First-principles data

DD-PBE0 on HSE06 geometries predicts that substitutional Pt on the Al site (PtAl) in wurtzite aluminum nitride (space group P6₃mc, #186) (charge -1, spin 1, about Cs symmetry, nucleus: N with 3 Al at 1.84 to 1.85 Å and 1 Pt at 2.17 Å, 2.17 Å from the atom with the most spin) has a ¹⁴N Fermi contact hyperfine constant of 11.2 MHz, a ¹⁴N dipolar HFCC A_dip (A∥ = A_iso + 2A_dip) of 4.12 MHz, a ¹⁴N nuclear quadrupole coupling constant of 2.28 MHz and a net spin within the atom's Voronoi cell of 0.178 electrons.